α-aluminium oxide (R-3c), copper-on-aluminum substitution, total magnetization (μB): 2 for q = 0, 1 for q = -1 | DFT-r2SCAN (remark: this method missed its lab check) | (0/-1) thermodynamic transition level above the valence band edge 2.36 eV | (0/-1) thermodynamic transition level below the conduction band edge 4.79 eV
amorphous InGaZnO4 cooled from the melt at 3 K/ps, O atom (bonded to 1 In, 1 Ga and 1 Zn; 2.86 Å from the defect) at an O vacancy with one H 2.9 Å away (charge -1; as H on metal; the missing O was bonded to 3 In; the metals nearest to the vacant site are In at 1.9 Å, In at 1.9 Å, In at 2.0 Å, Zn at 2.9 Å and Ga at 3.5 Å) | DFT-r2SCAN (remark: not checked against measurements; a learned potential made the glass; metals trap two of the electrons, and in HSE06 such forms are almost never as stable as charge +1; includes a lasting rearrangement of the glass; without the cell's charged background, about 0.2 eV higher per unit of positive charge; with the core hole its sign may differ) | initial-state oxygen 1s core-electron binding energy minus its mean value in the film without defects -0.30 eV | O 1s binding energy shift in the initial-state approximation, relative to the same atom without the defect 0.10 eV
hafnon (hafnium orthosilicate), fluorine-on-oxygen substitution adjacent to a hafnium-site vacancy, C1-symmetric defect with net charge -1 | DFT-r2SCAN | F-Si bond distance at the defect site 1.614 Å | d(O–O) at the defect 1.486 Å | total spin moment m_spin 0 μ_B
amorphous In-Ga-Zn oxide (In:Ga:Zn = 1:3:6), O atom (of a hydroxyl; neighbours Ga at 1.89 Å (which has 4 O), Zn at 2.10 Å (5 O), Zn at 2.21 Å (4 O); H at 0.977 Å; 0.98 Å from the defect) at interstitial H (charge +1; as a hydroxyl; nearest metals Zn at 2.3 Å, Ga at 2.5 Å, Ga at 2.6 Å, Zn at 2.7 Å and Ga at 3.1 Å) | HSE06 ΔSCF on r²SCAN geometries (remark: a learned potential made the glass; without the cell's charged background, about 0.2 eV higher per unit of positive charge) | core-electron binding energy shift ΔCEBE of O 1s from the O mean in the defect-free film 2.24 eV
wurtzite GaN (P63mc), interstitial Au, charge 0, spin 1/2, about C1 symmetry, nucleus: N with 4 Ga at 1.93 to 1.98 Å, 3.08 Å from the atom with the most spin | r²SCAN on HSE06 geometries (remark: in a test radical the isotropic part was over 25% off the all-electron value) | ¹⁴N isotropic hyperfine coupling constant 27.9 MHz | nitrogen-14 anisotropic hyperfine parameter (A∥ − a)/2 2.55 MHz
third intermediate in the aqueous cleavage of the Si-O bond of SiF3-OSn(OH)3 (a cluster model of a silicate of Sn) by water, 3 further explicit waters, in pure water, associative path; at this point: adduct | ωB97M-V/SMD//B3LYP-D4 | Si–O(leaving group) Wiberg bond index 0.50 | charge of the central Si in Knizia's intrinsic atomic orbital scheme 2.03 e | IAO-derived partial atomic charge on the O being displaced -0.84 e
a-In-Ga-O (cation ratio In:Ga = 1:2), O atom (bonded to 1 In and 2 Ga at 1.85 to 2.11 Å), quenched, defect-free, sample ID 8 | r²SCAN with semicore states (remark: such values missed their lab check; a learned potential made the glass) | NQCC C_Q for ¹⁷O 4.77 MHz
clean W(110) surface, C atom (bonded to 3 H and C) of intact adsorbed butanal, θ = 0.88 nm⁻² | RPBE ΔSCF on r²SCAN+rVV10 geometries (remark: not checked against measurements; the hole is probably overscreened in this small cell) | core-level C 1s binding-energy shift (relative to C bonded to 3 H and C in gaseous butanal, after adding the adsorbate-free surface's work function) -0.93 eV
gaseous Sn(NMe2)3, name: tris(dimethylamido)tin | binary-encounter-Bethe (BEB) theory on G0W0 levels//ωB97X-D3(BJ) (remark: not checked against measurements) | rate coefficient for ionization by electron impact (Maxwell–Boltzmann distribution, k_BT_e = 2 eV) 1.6e-15 m³/s | rate coefficient for ionization by electron impact (Maxwell–Boltzmann distribution, k_BT_e = 3 eV) 9.6e-15 m³/s | rate coefficient for ionization by electron impact (Maxwell–Boltzmann distribution, k_BT_e = 5 eV) 5.1e-14 m³/s | rate coefficient for ionization by electron impact (Maxwell–Boltzmann distribution, k_BT_e = 10 eV) 2.4e-13 m³/s
2H-phase MoTe2 (P63/mmc) with 6.25% substitution of N for Te (dopant density 1.6×10²¹ cm⁻³), bulk layered material, ordered neutral dopants, lattice constants fixed at pristine r2SCAN+rVV10 values, SOC neglected | HSE06 on r²SCAN+rVV10 geometries (remark: not checked against measurements) | computed bandgap of the undoped material 1.180 eV | computed change in the gap between the host-like VBM and CBM on doping 0.529 eV
low quartz (silicon dioxide), technetium-on-silicon substitution, total magnetization (μB): 3 for q = 0, 4 for q = -1 | DFT-r2SCAN (remark: such barriers missed their lab check, and real ones can be far lower) | electron capture barrier Eb (classical, CCD, initial charge state q = 0) 0.22 eV | non-radiative electron-capture barrier by Marcus theory, starting from charge state 0 0.13 eV | hole capture barrier from Marcus theory (initial charge state -1) 1.32 eV
aqueous-phase Si–N bond breaking by HF in silicon nitride modeled by the SiF3-N(SiH3)2 cluster, 4 extra explicit H2O, [etchant] = 1 M, associative pathway | ωB97M-V/SMD//B3LYP-D4 (remark: this method missed its lab check; the change with temperature is unreliable; rough, as its top isn't a saddle; ωB97M-V's Si-N barriers are far below those from measured etch rates) | Gibbs free energy barrier at 80 °C (largest rise from the reactants or any preceding minimum) 43.8 kJ/mol | log10(k_Eyring/s⁻¹) per bond at 80 °C with 1 mol/L etchant 6.4
gas-phase dissociation Sb(tBu)Cl2⁻ → SbCl2⁻ + tBu | ωB97M-V//ωB97X-D3(BJ) (remark: not checked against measurements; a ground state's spin is unsure) | energy of dissociation at 0 K 1.81 eV
monoclinic gallia, gold-on-gallium substitution, Ga site with O coordination number 6 and average bond distance 2.00 Å, supercell moment 1 μB for charge -1, 0 μB for charge -2 | HSE06 + one-dimensional multiphonon theory (remark: it has rearranged away from the named sites; a lower electronic state was found; one vibration describes it poorly; the host also self-traps holes; other routes probably dominate; such values missed their lab check badly, and real capture can be far faster) | hole trapping cross-section at 300 K, direct multiphonon mechanism, trap charge -2 before capture 1.2e-24 cm² | hole trapping cross-section at 450 K, direct multiphonon mechanism, trap charge -2 before capture 1.2e-23 cm² | hole capture coefficient Cp at 300 K by direct multiphonon capture, initial charge state -2 7.2e-18 cm³/s
RuTi (Pm-3m), Re migration by the vacancy mechanism, on Ti's site, paired with a vacancy of Ti | PBEsol on r²SCAN geometries (remark: not checked against measurements; activation energies built on it missed their lab check) | barrier to long-range 3D migration 3.75 eV | peak energy of the highest impurity–vacancy exchange step, measured from the most strongly bound impurity–vacancy pair 3.75 eV
hydroxylated monoclinic HfO2(-111), with 2.3 terminal OH and 2.3 bridging OH per nm², surface Hf atom (bonded to 6 O, and to N of the adsorbate; 1.8 Å below the adsorbate-free surface's top heavy atom) beside intact adsorbed SiH3(NMe2), coverage 0.76 per nm² | HSE06 ΔSCF on r²SCAN+rVV10 geometries (remark: its lab check passed, but had no case like this; its calibration, in a metal, may not carry over; less sure for a transition metal in a compound) | Hf 4f7/2 binding energy (referenced to the vacuum level of the adsorbate-free surface, calibrated to one measured line) 21.42 eV